DFT results

| Compound | Space group | Case | Theory | EA [eV] | measured |
|---|---|---|---|---|---|
| SiGeO<sub>4</sub>(100) surface | Cmmm, #65 | 9.2 Å slab | PBEsol | 5.65 | - |
| Ga<sub>5</sub>P<sub>2</sub>As<sub>3</sub>(11-20) surface | R3m, #160 | 6.0 Å slab | PBE+D3 | 4.63 | - |
| RbTlO(100) surface | P4/nmm, #129 | 10.2 Å slab | PBE | 2.71 | - |
| GaAlBAs<sub>3</sub>(11-20) surface | P3m1, #156 | 9.6 Å slab | revPBE | 4.23 | - |
| cubic Na<sub>2</sub>S(110) surface | - | 9.3 Å slab | revPBE+D3 | 2.05 | - |
| zinc-blende BN(110) surface | - | 5.1 Å slab | MS2 | 3.60 | BN (cubic, F-43m): electron affinity = -0.3 eV |
| KNaGeF<sub>6</sub>(110) surface | F-43m, #216 | 5.9 Å slab | revPBE+D3(BJ) | 2.68 | - |
| CdPbSTe | R3m | (11-20) surface, 8.4 Å film | PBEsol | 3.71 | - |